First-principles data

Crystal; Method; Lattice mismatch strain on Si(001) (best symmetry-preserving match) [%]; in-plane strain for the best simple symmetry-conserving match to the silicon (001) substrate [%]; Strain ε at the optimal simple lattice match with Si(001) [%]
chalcopyrite silver aluminum telluride; r2SCAN; 14.6; 14.65; 14.6